First-principles data

[DFT-r2SCAN] Th4C2Cl5 in Immm, no. 71: formation energy = -1.61 eV/atom
[DFT-r2SCAN] baddeleyite-type NbON in P21/c, no. 14: formation energy = -1.99 eV/atom
[DFT-r2SCAN] VHgLiO4 in Imma, no. 74: formation energy = -1.90 eV/atom
[r²SCAN+rVV10] Sn2InI4Cl in Fmm2, no. 42: formation energy = -0.62 eV/atom
[DFT-r2SCAN] LiMg3Mn2Te6 in P1: formation energy = -0.81 eV/atom
[r²SCAN+rVV10] VKTe2 in P-3m1, no. 164: formation energy = -0.81 eV/atom
[DFT-r2SCAN] LaLu2BiO6 in Pmc21: formation energy = -3.17 eV/atom
[DFT-PBE] Li2N3Cl in P21/m, no. 11: formation energy = -0.69 eV/atom
[DFT-r2SCAN] MnPdO2 in C2/m: formation energy = -1.43 eV/atom
[DFT-r2SCAN] NiUAs in P63/mmc, no. 194: formation energy = -0.80 eV/atom
[DFT-r2SCAN] Ba3Mn2O8 in R-3m: formation energy = -2.56 eV/atom
[r²SCAN+D4] OH2SeCl2 in P1: formation energy = -0.65 eV/atom
[r²SCAN+rVV10] UCuCsTe3 in Cmcm, no. 63: formation energy = -0.97 eV/atom
[DFT-PBE] Li2B3H11 in P1, no. 1: formation energy = -0.24 eV/atom
[DFT-PBE] PdNb3H3 in P4/mmm, no. 123: formation energy = -0.23 eV/atom
[DFT-r2SCAN] Ni3C in R-3c: formation energy = 0.08 eV/atom; vs expt.: Ni3C (hexagonal, R-3c): formation enthalpy = 36 kJ/mol (298 K)
[r²SCAN+rVV10] MnCs3Cl5 in I4/mcm, no. 140: formation energy = -2.16 eV/atom
[DFT-PBE] PtNiMn in Pnma, no. 62: formation energy = -0.28 eV/atom
[DFT-r2SCAN] Na2BeF4 in Fd-3m: formation energy = -3.19 eV/atom
[DFT-r2SCAN] ZrU3N4S2 in P-3m1, no. 164: formation energy = -1.89 eV/atom
[DFT-r2SCAN] Sn4Sr3O5Se6 in Cm, no. 8: formation energy = -1.53 eV/atom
[r²SCAN+rVV10] BeCN2 in Cmc21, no. 36: formation energy = -0.50 eV/atom
[DFT-PBE] Zn2Zr3 in P42/mnm, no. 136: formation energy = -0.19 eV/atom
[r²SCAN+rVV10] Ag3BO3 in R32, no. 155: formation energy = -0.98 eV/atom
[r²SCAN+rVV10] ReF4 in P2/c, no. 13: formation energy = -2.13 eV/atom
[DFT-PBE] Rh5Y in P6/mmm, no. 191: formation energy = -0.29 eV/atom
[DFT-r2SCAN] TaN in C2/m, no. 12, non-spin-polarized: formation energy = -1.22 eV/atom; vs expt.: TaN (hexagonal): formation enthalpy = -251 kJ/mol (298 K)
[DFT-HSE06] Au3CsS2 in P-3m1, no. 164: formation energy = -0.57 eV/atom
[DFT-r2SCAN] BaCuCoO3 in C2/c: formation energy = -1.64 eV/atom
[DFT-PBE] Cu2OsTi2 in I4/mmm, no. 139: formation energy = -0.35 eV/atom
[DFT-PBE] Fe5Y in P6/mmm, no. 191: formation energy = -0.05 eV/atom
[r²SCAN+rVV10] cubic CdTe: formation energy = -0.52 eV/atom; vs expt.: formation enthalpy = -102.5 kJ/mol (ZnS type, 298 K)